First-principles data

## Ge at the Σ9 (114)[1-10] symmetric tilt grain boundary in fcc Rh, one solute atom per 1.23 nm²
GGA-PBEsol results
remark: the same calculation in r2SCAN missed its lab check
energy change on moving the solute from a substitutional site in bulk Rh to the most stable segregation site: -0.37 eV

## Ru at the coincidence interface of Rh(111) with Ta-terminated WC-type TaN(0001), substituting on the most open Rh site, one solute atom per 1.00 nm², matched at 16:13 surface cells, rotated by 13.9°, TaN strained by 1.5% and 1.5%
r²SCAN results
remark: not checked against measurements; an idealized interface, with no sites tried inside the TaN
energy of the segregated solute minus that of the solute on a substitutional site in bulk Rh: 0.25 eV

## Sn at the Rh(111)/β-Si3N4(0001) coincidence interface, 1.56 nm² of interface per solute atom, surface cell ratio 25:3, relative rotation 30°, residual Si3N4 strain 2% / 2%
GGA-PBEsol results
remark: not checked against measurements; an idealized interface, with no sites tried inside the Si3N4
energy change on moving the solute from a substitutional site in bulk Rh to the most stable segregation site: -0.67 eV